When gaseous TaCl3(NMe2) (name: trichloro(dimethylamido)tantalum) is calculated with CCSD(T)//ωB97X-D3(BJ) (remark: not checked against measurements; a ground state's spin is unsure), the electron affinity E(optimized neutral) − E(optimized anion) is 1.16 eV and the anion VDE is 1.72 eV.